{"compound": "CsBrClF", "space_group": "P63mc, No. 186", "method": "PBEsol", "remark": "doubtful", "mh* (harmonic average over directions) [m_0]": 4.254}
{"compound": "Cs2Na2Mg3CdSb4", "space_group": "Cm, No. 8", "method": "PBEsol", "mh* (harmonic average over directions) [m_0]": 0.564, "mixing energy relative to CsNaCd2Sb2 and CsNaMg2Sb2 in the P-3m1 structure [meV atom⁻¹]": 1.597}
{"compound": "gamma-H4NBr", "system": "two-dimensional crystal, 2-layer", "method": "mBEEF", "mh* (harmonic average over directions) [m_0]": 7.093}
{"compound": "Ga2PAs", "space_group": "P21/m, No. 11", "method": "r2SCAN+D4", "mh* (harmonic average over directions) [m_0]": 0.199}
{"compound": "AuAlGeSe4", "space_group": "C2, No. 5", "method": "PBEsol", "mh* (harmonic average over directions) [m_0]": 0.218}
{"compound": "PbO", "space_group": "P63mc", "system": "sheet, 1 layer", "method": "TASK", "mh* (harmonic average over directions) [m_0]": 1.871}
{"compound": "Pb4CdS5", "space_group": "I4/m, No. 87", "method": "r2SCAN+rVV10", "mh* (harmonic average over directions) [m_0]": 0.339}
{"compound": "Mo3S5Te", "space_group": "Cm, No. 8", "method": "vdW-DF", "mh* (harmonic average over directions) [m_0]": 0.993}
{"compound": "SiSTe", "space_group": "P21/c", "method": "LDA", "mh* (harmonic average over directions) [m_0]": 1.555}
{"compound": "Rb2Mg2BiAs", "space_group": "Imma, No. 74", "method": "r2SCAN", "mh* (harmonic average over directions) [m_0]": 0.543, "mixing energy relative to RbMgAs and RbMgBi in the P4/nmm structure [meV atom⁻¹]": 17.62}
{"compound": "Li2MgZrS4", "space_group": "P2/m, No. 10", "method": "PBEsol", "mh* (harmonic average over directions) [m_0]": 0.680, "arithmetic mean of the Voigt and Reuss shear moduli [GPa]": 37.03, "E_VRH [GPa]": 91.33, "maximum zone-centre phonon frequency ω_max of the modelled cell [cm-1]": 359.9, "isotropic Poisson ratio (VRH)": 0.233, "polycrystalline longitudinal sound velocity [km s⁻¹]": 5.876}
{"compound": "RbAgZnS2", "space_group": "Cmme, No. 67", "method": "r2SCAN", "mh* (harmonic average over directions) [m_0]": 0.666}
{"compound": "NaZnAsO4", "space_group": "I-4, No. 82", "method": "PBEsol", "remark": "doubtful", "mh* (harmonic average over directions) [m_0]": 2.962}
{"compound": "KBaSb", "space_group": "P63/mmc, No. 194", "method": "mTASK", "mh* (harmonic average over directions) [m_0]": 0.282}
{"compound": "In2AlGaSSe3", "space_group": "Pm, No. 6", "method": "PBEsol+D3(BJ)", "mh* (harmonic average over directions) [m_0]": 0.246, "mixing energy relative to In2Ga2SSe3 and In2Al2SSe3 in the Pm structure [meV atom⁻¹]": -6.286}
{"compound": "KAlTi2O6", "space_group": "C2/c, No. 15", "method": "r2SCAN", "mh* (harmonic average over directions) [m_0]": 2.307}